DFT results

[r²SCAN+rVV10] Ba2NbAs3 (Pnma): crystallographic density D_x = 5.26 g/cc, E_hull (compound itself excluded from the hull) = 27 meV per atom, atomization energy per atom = 4.52 eV per atom
[r2SCAN] orthorhombic BeGaAl2GeN5 (Cmc21, No. 36): modulus of rigidity = 132 GPa, E-modulus = 326 GPa
[r²SCAN+rVV10] Cs6Tl2YTe4F23 (P2/m): crystallographic density D_x = 4.64 g/cc, atomization energy per atom = 3.86 eV per atom
[r2SCAN] tetragonal LiBa3TeF5 (P4/nmm, No. 129): crystallographic density D_x = 4.89 g/cc, E_hull (compound itself excluded from the hull) = 37 meV per atom, atomization energy per atom = 4.98 eV per atom
[r²SCAN+rVV10] monoclinic RbNaLi6Si8O20 (C2/m, No. 12): net spin moment = 0.00 μB per atom
[r²SCAN+rVV10] rock-salt ScSb (Fm-3m): bulk modulus B_0 = 73 GPa [experiment: bulk modulus = 58 GPa]
[r2SCAN] triclinic CsRbPbS3 (P-1, No. 2): heat of formation = -0.92 eV per atom
[RPBE] Pd3Au2Hg2Cd4 (Cmmm), (010) surface (remark: relaxed again to a b axis 6% longer than its try's): RPBE ΔE_ads(*O) = 2.68 eV
[derived from HSE06, and from the study of self-trapping (r²SCAN+rVV10, with the carrier's self-interaction removed), with any spin-orbit correction] Al2(TeO3)3 (P63/m): theoretical E_g (incl. any SOC shift) − STH level depth = 2.96 eV
[r2SCAN] cubic HfTa3Ir4Ge4 (P-43m, No. 215), spin polarization neglected: heat of formation = -0.72 eV per atom
[r2SCAN] trigonal MnThGeO6 (P312, No. 149): average volume per atom = 11.9 Å3/atom
[r²SCAN+D4] triclinic BiSb3O4(AsO4)4 (P1, No. 1): crystallographic density D_x = 4.93 g/cc, E_hull (compound itself excluded from the hull) = 60 meV per atom
[PBEsol] LaNi2Ir3 (P6/mmm), (30-31) surface, no spin: work function Φ = 4.32 eV
[r2SCAN] HfNbO4 (I-4m2): heat of formation = -3.21 eV per atom
[r2SCAN] orthorhombic CuMg2BS4 (Pmn21, No. 31): modulus of rigidity = 31 GPa, E-modulus = 82 GPa
[r²SCAN+U] KCa6O6(O2) (P21/c): Wulff-shape surface energy Σγ_hkl A_hkl/ΣA_hkl = 0.27 J/m^2, proportion of the equilibrium particle surface occupied by the dominant facet type = 69 %, Wulff shape flatness = 4.46, elongation of the equilibrium morphology = 1.03, particle sphericity from the Wulff construction = 0.62, formation energy E_f of 5 nm NPs = -2.741 eV per atom
[QSGW with the vertex] rhombohedral KYTe2 (R-3m, No. 166): quasiparticle band gap from QSGW including vertex corrections = 2.61 eV, vertex-corrected QSGW direct band gap = 3.64 eV
[rev-vdW-DF2] rhombohedral TlSbO3 (R-3, No. 148): net spin moment = 0.00 μB per atom
[r2SCAN] monoclinic NbO(AsO4) (P21/c, No. 14): bulk modulus B_0 = 46 GPa
[r²SCAN+rVV10] Ra2InSb2F (P42/mcm): heat of formation = -1.69 eV per atom
[r2SCAN] monoclinic Zr6Pb2C3Bi4(001) slab (C2/m, No. 12) (remark: on (001), next to Bi and Pb): r²SCAN barrier height E_b for dissociative chemisorption of gaseous H2 = 2.28 eV, energy of the H2 dissociation transition state with the r2SCAN functional = 2.28 eV, r2SCAN final-state (FS) energy of H2 split into neighbouring adsorbates = 2.25 eV
[r2SCAN] triclinic Li2Mo3Se4(100) slab (P-1, No. 2): valence band maximum below the vacuum level = 4.01 eV
[r2SCAN] hexagonal Ba3Nb2VO9 (P63mc, No. 186): theoretical electronic band gap = 0.41 eV
[r2SCAN] cubic BeRh2O4 (Fd-3m, No. 227): net spin moment = 0.00 μB per atom
[r²SCAN+rVV10] Tl2Zr4Te5 (P63/mmc), (0001) surface: surface energy per unit area = 0.27 J/m^2
[r2SCAN] TaNbAuN (Cmcm), (010) surface: surface energy per unit area = 1.76 J/m^2
[r2SCAN] orthorhombic NiPtGeSi (Pmn21, No. 31): heat of formation = -0.47 eV per atom
[r2SCAN] monoclinic MnIn2Ga8HfF36 (C2, No. 5): bulk modulus B_0 = 27 GPa
[r²SCANh] Ag15CuB16O32 (P1): theoretical E_gap with SO coupling = 2.39 eV, crystallographic density D_x = 4.32 g/cc, E_hull (compound itself excluded from the hull) = 79 meV per atom
[r2SCAN] triclinic Cu11Au7Si2(01-1) slab (P1, No. 1): surface energy per unit area = 1.25 J/m^2
[r2SCAN] trigonal Ga2Al4O9 (P3c1, No. 158): bulk modulus B_0 = 248 GPa
[HSEsol] orthorhombic Ti2GeO6 (Ibam, No. 72): theoretical electronic band gap = 5.67 eV